Computed values

vacuum-separated Hf0.5Zr0.5O2 (111) slab containing 5 cation planes and constructed from the non-centrosymmetric orthorhombic structure (space group Pca2_1), polar axis c, Hf and Zr in alternate planes, with 1 × (O replaced by 2 Cl) on each face per 45 Å² cell
functional: r²SCAN+rVV10
remark: not checked against measurements; it may have no barrier to the lower form; only metastable
mean bond length of oxygen with 4 cation neighbours on the negatively polarised face: 2.16 angstrom
mean Bader charge q_B of oxygen with 4 cation neighbours at the negatively polarised face: -1.33 e